1. a-SiO2 with a surface OH coverage of 4.1 per nm², inhibitor layer of benzoic acid (bound by PhCOOH + OH* → C7H5O2* + H2O), 1.45 nm² periodic slab, molecular surface concentration 0.7 nm⁻²: r²SCAN+rVV10 (remark: one patch of a glass that a learned potential made; the slab has a lower form) projected vdW area of the molecules per unit surface area, overlaps counted once 0.30, maximum pinhole diameter 8.7 Å, mean z_top of the molecules above the surface 1.5 Å